rutile TiO2 with 1 Zn for Ti and 2 interstitial H in 16 formula units (lowest arrangement found, stress-free, space group P-1) was studied in r2SCAN+rVV10 (remark: not checked against measurements; the rutile cell can't hold a distortion that may lower it), where its average distance from Ti to its bonded neighbors equals 1.949 Å, its shortest bond distance involving titanium equals 1.823 Å, its effective coordination number (ECN) of titanium equals 5.8, its Δr_max(Ti) from the ideal site equals 0.19 Å, its average distance from Zn to its bonded neighbors equals 2.058 Å and its shortest bond distance involving zinc equals 2.039 Å.

Within r2SCAN ΔSCF on r2SCAN+rVV10 geometries, a C atom (bonded to O and Ru) of intact adsorbed tricarbonyl(1,3-cyclohexadiene)ruthenium on O-covered Mo(110) (0.50 ML, threefold sites, 2×1) (coverage 0.89 per nm²) (remark: not checked against measurements; a bond of the surface opens) is found to have a core-level C 1s binding-energy shift (relative to C bonded to O and Ru in gaseous Ru(chd)(CO)3, after adding the adsorbate-free surface's work function) of -1.70 eV and an initial-state part of the C 1s shift (relative to C bonded to O and Ru in gaseous Ru(chd)(CO)3, after adding the adsorbate-free surface's work function) of 0.82 eV.

Na on Ga's site in beta-Ga2O3 (C2/m) (octahedral Ga site, neutral, averaged over directions) was studied in HSE06 (partly with r2SCAN force constants) + T-matrix and Boltzmann transport (remark: the same calculation in r2SCAN missed its lab check; rough, as an atom is too loosely held to be harmonic), where its defect concentration for a 10% reduction in lattice thermal conductivity at 300 K equals 1.1e+19 cm^-3 and its defect concentration for a 50% reduction in lattice thermal conductivity at 300 K equals 1.9e+20 cm^-3.

A surface O atom (bonded to H and Zn; accepting an H bond from O; 0.7 Å above the adsorbate-free surface's top heavy atom) beside reacted H2O2 (split into HO2 (on Zn) and H (on O)) on (0001)-oriented wurtzite-phase ZnO, surface-hydroxylated to 5.6 bridging OH groups/nm² (coverage 0.92 per nm²) was studied in r2SCAN+rVV10 (remark: the slab has an unscreened polarization field; other products may be lower), where its bond length d(O-H) equals 0.96 Å, its bond length d(O-Zn) equals 1.93 Å and its acceptor···H separation in the H bond accepted from O–H equals 1.43 Å.

An O atom (bonded to 3 In; 3.41 Å from the defect) at interstitial H (charge +1; as a hydroxyl; nearest metals Zn at 2.4 Å, Ga at 2.5 Å, Ga at 2.5 Å, In at 2.7 Å and In at 2.8 Å) in amorphous In-Ga-Zn oxide (In:Ga:Zn = 1:4:1) was studied in HSE06 on r2SCAN geometries (remark: such values missed their lab check; a learned potential made the glass), where its NQCC C_Q for ¹⁷O equals 4.51 MHz.

NH2 adsorbate on hydroxylated monoclinic ZrO2(-111) with surface densities of 2.3 nm⁻² terminal OH, 2.3 nm⁻² bridging OH and 2.3 nm⁻² H2O (coverage 0.75 per nm², intact) was studied in HSE06-D3//r2SCAN+rVV10 (remark: not checked against measurements), where its Ead (negative values indicate attraction to the surface) equals -1.01 eV.

The O PKA in InGaZnO4 (layered, Ga/Zn-ordered structure, axes b < a < c, bonded to 1 Ga and 3 In, 182-atom cell at 0 K, kicked along [1 -0.25 -0.31], 65° from pointing at a bonded neighbour, on a line that passes 0.7 Å from the O atom 4.5 Å ahead) was studied in r2SCAN molecular dynamics (remark: not checked against measurements; may depend on the k-points and the cell's size), where its excess energy of the relaxed damaged cell over the undamaged cell following a recoil of 13.1 eV equals 6.21 eV and its excess energy of the relaxed damaged cell over the undamaged cell following a recoil of 14.3 eV equals 6.21 eV.

Within rev-vdW-DF2, atomic Al adsorbed on Al/Ni-terminated NiAl(110) precovered with 5.3 Al(CH3) per nm² (0.94 nm² cell) is found to have a net Bader charge of the adsorbate of 0.58 e, a work-function difference between the surface with and without the adsorbate of 0.08 eV and a highest adsorbate normal-mode frequency (harmonic approximation) of 234 cm⁻¹.